Simulation summary

crystal	space group	theory	remark	44 component of the elastic stiffness tensor in Voigt notation [GPa]	55 component of the elastic stiffness tensor in Voigt notation [GPa]	66 component of the elastic stiffness tensor in Voigt notation [GPa]
MnPO₄	Pnma, no. 62	r2SCAN+U	elastically unstable	-42.3	63.3	18.0